Calculated properties

- monoclinic MnSe2O5 (space group C2/c, #15): r2SCAN+U V_zz at the Mn nucleus 1.01 ×10²¹ V/m², (V_xx − V_yy)/V_zz at the Mn site 0.58, magnitude of C_Q(Mn) 8.06 MHz, max. NQR freq. (Mn) 2.29 MHz, V_zz at the Se nucleus -37.2 ×10²¹ V/m², (V_xx − V_yy)/V_zz at the Se site 0.48
- cubic FeSi64 (space group P-43m, #215): r2SCAN meta-GGA V_zz at the Fe nucleus 0.011 ×10²¹ V/m², (V_xx − V_yy)/V_zz at the Fe site 0.00
- tetragonal Tl4VCl6 (space group P4/mnc, #128): r2SCAN+U+rVV10 V_zz at the Tl nucleus 5.48 ×10²¹ V/m², (V_xx − V_yy)/V_zz at the Tl site 0.96, V_zz at the V nucleus -1.49 ×10²¹ V/m², (V_xx − V_yy)/V_zz at the V site 0.00, magnitude of C_Q(V) 1.88 MHz, max. NQR freq. (V) 0.402 MHz
- trigonal CsRb2I3 (space group P-3m1, #164): r2SCAN+rVV10 V_zz at the Cs nucleus -2.07 ×10²¹ V/m², (V_xx − V_yy)/V_zz at the Cs site 0.00, magnitude of C_Q(Cs) 0.171 MHz, max. NQR freq. (Cs) 0.037 MHz, V_zz at the Rb nucleus 0.40 ×10²¹ V/m², (V_xx − V_yy)/V_zz at the Rb site 0.00
- La8CoRuIr2 (space group P2/m): r2SCAN meta-GGA V_zz at the Co nucleus -2.95 ×10²¹ V/m², (V_xx − V_yy)/V_zz at the Co site 0.97, magnitude of C_Q(Co) 30.0 MHz, max. NQR freq. (Co) 5.78 MHz, V_zz at the Ru nucleus 5.27 ×10²¹ V/m², (V_xx − V_yy)/V_zz at the Ru site 0.25
- rhombohedral NaTlPb2Cl6 (space group R3, #146): r2SCAN+rVV10 V_zz at the Na nucleus 0.156 ×10²¹ V/m², (V_xx − V_yy)/V_zz at the Na site 0.00, magnitude of C_Q(Na) 0.391 MHz, max. NQR freq. (Na) 0.196 MHz, V_zz at the Tl nucleus 6.65 ×10²¹ V/m², (V_xx − V_yy)/V_zz at the Tl site 0.00
- monoclinic Sr6AsN2I3 (space group C2/m, #12): r2SCAN+rVV10 V_zz at the As nucleus 3.47 ×10²¹ V/m², (V_xx − V_yy)/V_zz at the As site 0.06, magnitude of C_Q(As) 26.1 MHz, max. NQR freq. (As) 13.1 MHz, V_zz at the N nucleus 0.99 ×10²¹ V/m², (V_xx − V_yy)/V_zz at the N site 0.08
- Li4TiTcO6 (space group C2): r2SCAN meta-GGA V_zz at the Ti nucleus -0.30 ×10²¹ V/m², (V_xx − V_yy)/V_zz at the Ti site 0.03, magnitude of C_Q(Ti) 1.76 MHz, max. NQR freq. (Ti) 0.378 MHz, V_zz at the Tc nucleus 0.99 ×10²¹ V/m², (V_xx − V_yy)/V_zz at the Tc site 0.13
- triclinic ordered SrHf0.75Ti0.25O3 (space group P-1, #2): r2SCAN meta-GGA V_zz at the Ti nucleus 0.49 ×10²¹ V/m², (V_xx − V_yy)/V_zz at the Ti site 0.69, magnitude of C_Q(Ti) 2.93 MHz, max. NQR freq. (Ti) 0.597 MHz
- monoclinic Ac2N2Se (space group C2/c, #15): r2SCAN meta-GGA V_zz at the Se nucleus -3.61 ×10²¹ V/m², (V_xx − V_yy)/V_zz at the Se site 0.37
- rhombohedral MgTi3O6 (space group R-3, #148): r2SCAN+U V_zz at the Mg nucleus 0.60 ×10²¹ V/m², (V_xx − V_yy)/V_zz at the Mg site 0.00, magnitude of C_Q(Mg) 2.87 MHz, max. NQR freq. (Mg) 0.862 MHz, V_zz at the O nucleus 1.66 ×10²¹ V/m², (V_xx − V_yy)/V_zz at the O site 0.20
- tetragonal YSc3Mg4 (space group P4/mmm, #123): r2SCAN meta-GGA V_zz at the Y nucleus -0.48 ×10²¹ V/m², (V_xx − V_yy)/V_zz at the Y site 0.00, V_zz at the Mg nucleus 0.06 ×10²¹ V/m², (V_xx − V_yy)/V_zz at the Mg site 0.44, magnitude of C_Q(Mg) 0.302 MHz, max. NQR freq. (Mg) 0.088 MHz
- orthorhombic LiMgGe (space group Pmmn, #59): r2SCAN meta-GGA V_zz at the Li nucleus -0.07 ×10²¹ V/m², (V_xx − V_yy)/V_zz at the Li site 0.57, magnitude of C_Q(Li) 0.066 MHz, max. NQR freq. (Li) 0.035 MHz, V_zz at the Mg nucleus 0.36 ×10²¹ V/m², (V_xx − V_yy)/V_zz at the Mg site 0.74
- rhombohedral K2Pb(SO4)2 (space group R-3m, #166): r2SCAN meta-GGA V_zz at the S nucleus -0.72 ×10²¹ V/m², (V_xx − V_yy)/V_zz at the S site 0.00, magnitude of C_Q(S) 1.21 MHz, max. NQR freq. (S) 0.603 MHz
- monoclinic Nb2VSe4 (space group C2/m, #12): r2SCAN meta-GGA V_zz at the Nb nucleus -2.22 ×10²¹ V/m², (V_xx − V_yy)/V_zz at the Nb site 0.35, magnitude of C_Q(Nb) 17.2 MHz, max. NQR freq. (Nb) 2.83 MHz, V_zz at the V nucleus 0.49 ×10²¹ V/m², (V_xx − V_yy)/V_zz at the V site 0.84
- monoclinic ScNb5C3 (space group C2/m, #12): r2SCAN meta-GGA V_zz at the Sc nucleus 5.73 ×10²¹ V/m², (V_xx − V_yy)/V_zz at the Sc site 0.70, magnitude of C_Q(Sc) 30.5 MHz, max. NQR freq. (Sc) 6.19 MHz